Calculated properties

## orthorhombic IrCo₃ (Cmc2₁), +0.8% biaxial strain in the (001) plane
GGA-PBE results
magnetization M: 1.34 Bohr magnetons per atom

## C36 TaCo₂ (P6₃/mmc)
optB86b-vdW results
magnetization M: 0.00 Bohr magnetons per atom

## hexagonal MoReS₄ (P6̄m2)
vdW-DF results
magnetization M: 0.08 Bohr magnetons per atom

## Fe7Ni (C2/m), +1% biaxial strain in the (001) plane
GGA-PBE results
magnetization M: 2.09 Bohr magnetons per atom